Calculated properties

* GaAlNSb (Pmc21): DFT (r2SCAN) incompressibility 90 GPa
* La2PdCuO6 (R-3): DFT (r2SCAN) mean atomic volume 12.2 Å^3/atom